Simulation summary

crystal & symmetry & system & method & remark & result & experiment \\
\hline
monoclinic Hg$_3$SSeBr$_2$ & C2 & - & PBE & - & formation energy -0.39 eV per atom & - \\
tetragonal Sr$_2$HfZrO$_6$ & I4/m & (100)-oriented surface, thickness t = 8.6 Å & SevenNet-0 (machine-learned potential) & - & surface energy 1.10 J/m² & - \\
HfTiSi$_2$ & - & (010) thin film, about 10 Å thick, orientation given in the ordered crystal's axes, with zirconium in place of the outermost hafnium & PBE & - & density of states within about 0.2 eV of the Fermi level 0.640 states/eV per atom; spin polarisation near the Fermi level -5.75 %; largest spin moment on one atom 0.150 μB & - \\
TiTaAl4 & Amm2 & (010) surface, 7.8 Å film & PBE & - & density of states within about 0.2 eV of the Fermi level 0.506 states/eV per atom & - \\
SbRhS4 & - & sheet & PBE & - & ionization potential 5.70 eV & - \\
TlPbI3 & Cmcm & Se substituting for I (site 1 of 2), 16.7% Se & PBEsol & - & lattice constant a 4.421 Å; lattice constant b 14.91 Å; lattice constant c 11.26 Å; mean distance from the doped site to its 4 nearest neighbours 2.914 Å; change in volume per atom -6.413 % & - \\
trigonal W$_2$MoN$_3$ & P3m1 & neutral N-site vacancy ($\mathrm{V_{N}}$) (site 5 of 6), 48-atom cell, μ$_i$ = μ$_i$(pure element) & PET-OMat-S (machine-learned potential) & - & formation energy 1.55 eV & - \\
rutile TiO2 & P42/mnm & (100) surface, 6.9 Å film & PBEsol & - & electron affinity 5.65 eV & TiO2 (rutile, P42/mnm): electron affinity = 4 eV (single crystal, derived from Au barrier height, assuming effective mass 9 m0, Au Schottky barrier) \\
orthorhombic HfTiN & Pmn2$_1$ & (100)-oriented surface, thickness t = 6.3 Å & PBE & - & mean distance to the nearest neighbour 2.040 Å; distance between the film's outermost nuclei 4.619 Å; shortest distance between two atoms 1.911 Å & - \\
rutile SnO2 & P42/mnm & - & PBE & - & lattice constant a 4.832 Å; lattice constant c 3.243 Å; density 6.611 g/cm³; mean distance to the nearest neighbour 2.092 Å; mean distance from Sn to its 6 nearest neighbours 2.093 Å & a = 4.737, c = 3.185 Å (tetragonal), density = 6.95 g/cm³ (298 K) \\
orthorhombic Fe$_2$PtNi & Pmmm & (110)-oriented surface, thickness t = 6.3 Å & PBEsol & - & net magnetic moment 1.69 μB per atom & - \\
trigonal GaAlN$_2$ & P3m1 & neutral N-site vacancy ($\mathrm{V_{N}}$) (next to 4 Ga), 32 atoms per supercell & PBE & doubtful & net spin moment of the cell 0.185 μB; largest spin moment on one atom 0.026 μB & - \\
tetragonal W$_3$MoO$_{12}$ & P4mm & neutral Mo-on-W antisite ($\mathrm{Mo_{W}}$) (site 3 of 3), 32 atoms per supercell & HSE06@PBE & - & theoretical widest gap near the Fermi level 1.792 eV; theoretical gap between filled and empty levels 1.792 eV & - \\
orthorhombic In$_2$GaAsSb$_2$ & Pmn2$_1$ & Se-on-As substitution ($\mathrm{Se_{As}}$), 1 in every 4 substituted & PBEsol & - & lattice constant a 4.418 Å; lattice constant b 13.39 Å; lattice constant c 6.250 Å; mean distance from the doped site to its 4 nearest neighbours 2.725 Å; change in volume per atom 1.570 % & - \\
orthorhombic SnSi$_3$CGe$_3$ & Amm2 & - & LAK & doubtful: the gap is so narrow that the bands may be crossed or inverted & theoretical band gap 0.13 eV & - \\
orthorhombic CaSb$_2$ (calcium diantimonide) & Cmcm & (100)-oriented surface, thickness t = 4.6 Å & r2SCAN & - & ionization potential 3.88 eV & - \\